{"formula": "Cu2ZnGeS2Se2", "sg": "Pmn21", "case": "(010) surface, 13.2 Å film", "xc": "r2SCAN", "electron affinity [eV]": 4.10}
{"formula": "Ga4BAs3Sb2", "sg": "R3m", "case": "(11-20) surface, 8.0 Å film", "xc": "HSE06", "electron affinity [eV]": 3.99}
{"formula": "Al2 Sr1 Te4", "sg": "P4/nbm, #125", "case": "(101) slab, film 7.7 angstroms in thickness", "xc": "BLYP", "electron affinity [eV]": 3.30}
{"formula": "Cl1 K1 Mo1 O5 P1", "sg": "P4/nmm, #129", "case": "(100) slab, film 6.4 angstroms in thickness", "xc": "PBEsol", "electron affinity [eV]": 3.93}
{"formula": "Ba1 Ca1 P2 Zn1", "sg": "Cmc21, #36", "case": "(100) slab, film 6.3 angstroms in thickness", "xc": "PBEsol", "electron affinity [eV]": 2.91}
{"formula": "AgSnInSe3", "sg": "Cmcm", "case": "(010) surface, 13.4 Å film", "xc": "LDA", "electron affinity [eV]": 4.36}
{"formula": "copper germanium sulfide", "sg": "Fdd2, #43", "case": "(010) slab, film 11.2 angstroms in thickness", "xc": "HSE06", "electron affinity [eV]": 4.18}
{"formula": "S6 Ti1 Zr2", "case": "neutral S monovacancy (V_S) (next to 2 Ti and 1 Zr) in a sheet, 27-atom simulation cell", "xc": "r2SCAN", "electron affinity [eV]": 5.25}
{"formula": "cesium copper tribromide", "sg": "I4/mmm, #139", "case": "(100) slab, film 7.3 angstroms in thickness", "xc": "HSE06", "electron affinity [eV]": 5.71}
{"formula": "Cd3 S2 Te1", "sg": "P3m1, #156", "case": "(11-20) slab, film 4.3 angstroms in thickness", "xc": "r2SCAN+rVV10", "electron affinity [eV]": 3.54}
{"formula": "Rb2K2BeAs2", "case": "(11-20) film, about 8 Å thick (on the ordered crystal's own axes), with Zn for the outermost Be", "xc": "SOGGA", "electron affinity [eV]": 2.49}
{"formula": "cadmium telluride", "sg": "P42/mnm, #136", "case": "(101) slab, film 11.9 angstroms in thickness", "experimental value": "CdTe (cubic, F-43m): electron affinity = 4.28 eV", "xc": "r2SCAN", "electron affinity [eV]": 3.79}
{"formula": "Sr2HfSnO6", "sg": "I4/m", "case": "(100) surface, 11.4 Å film", "xc": "r2SCAN", "electron affinity [eV]": 3.08}
{"formula": "Mo1 S6 Te4 W4", "case": "P on the S site (P_S) (site 2 of 6) in a sheet, substituted fraction x = 1/18", "xc": "PBEsol", "remark": "doubtful", "electron affinity [eV]": 4.80}
{"formula": "Cu2ZnBr4", "sg": "I-42m", "case": "(101) surface, 5.0 Å film", "xc": "EV93", "electron affinity [eV]": 2.86}
{"formula": "In1 Nb1 O3", "sg": "R-3, #148", "case": "2D form, 1 ML", "xc": "HSE12", "electron affinity [eV]": 2.76}
{"formula": "Br6 Cd1 V2", "sg": "C2/m, #12", "case": "2D form, N = 2 layers", "xc": "HSE06+D3", "remark": "not the ground state", "electron affinity [eV]": 3.14}
{"formula": "O6 Pb2 Ru1 Ta1", "sg": "R-3, #148", "case": "(11-20) slab, film 11.3 angstroms in thickness", "xc": "r2SCAN+rVV10", "electron affinity [eV]": 4.53}
{"formula": "Pt3 S5 Se1", "sg": "Cm, #8", "case": "2D form, 1 ML", "xc": "N12-SX", "remark": "doubtful", "electron affinity [eV]": 3.83}
{"formula": "Cd4 Te5 Zn1", "sg": "Cm, #8", "case": "(010) slab, film 9.0 angstroms in thickness", "xc": "N12", "electron affinity [eV]": 3.55}
{"formula": "Cr1 La2 O6", "sg": "C2/c, #15", "case": "(001) slab, film 4.0 angstroms in thickness", "xc": "r2SCAN+rVV10", "electron affinity [eV]": 2.79}
{"formula": "Br4 Cl2 Pd1 Rb2", "sg": "I4/mmm, #139", "case": "(101) slab, film 11.8 angstroms in thickness", "xc": "sX-LDA", "electron affinity [eV]": 5.63}
{"formula": "As2 Ga3 In1 N2", "sg": "P3m1, #156", "case": "(11-20) slab, film 9.1 angstroms in thickness", "xc": "TM", "electron affinity [eV]": 4.43}
{"formula": "Al2GeTe", "sg": "I-42d", "case": "(110) surface, 19.0 Å film", "xc": "SCAN", "electron affinity [eV]": 4.25}
{"formula": "Au1 Se3 Sr1 Y1", "sg": "P21/m, #11", "case": "(010) slab, film 6.1 angstroms in thickness", "xc": "PBEsol", "electron affinity [eV]": 3.53}
{"formula": "scandium dioxide", "sg": "C2/m, #12", "case": "(010) slab, film 8.4 angstroms in thickness", "xc": "r2SCAN", "electron affinity [eV]": 1.59}
{"formula": "HfSiO4", "sg": "I41/amd", "case": "(110) surface, 4.6 Å film", "xc": "r2SCAN", "electron affinity [eV]": 3.61}
{"formula": "As1 Ca1 La1 Se1", "sg": "R3m, #160", "case": "(11-20) slab, film 10.7 angstroms in thickness", "xc": "HISS", "electron affinity [eV]": 2.85}
{"formula": "ScTlGeCl6", "case": "(11-20) film, about 10 Å thick (on the ordered crystal's own axes), with Br for the outermost Cl", "xc": "PBEsol", "electron affinity [eV]": 3.68}
{"formula": "Pt2SSe3", "case": "sheet", "xc": "HISS", "electron affinity [eV]": 4.13}
{"formula": "In1 S2 Sc1", "sg": "P63/mmc, #194", "case": "(11-20) slab, film 3.7 angstroms in thickness", "xc": "AM05", "electron affinity [eV]": 3.32}
{"formula": "Lu2 O5 Ti1", "sg": "Cmcm, #63", "case": "(001) slab, film 15.4 angstroms in thickness", "xc": "PBEsol", "electron affinity [eV]": 1.34}